crystal & symmetry & system & theory & density of states within about 0.2 eV of the Fermi level [states/eV per atom] \\
\hline
Au$_{2}$BaB$_{2}$ & I4/mmm & on the lattice of BaRh2B2 & HSE06 & 0.293 \\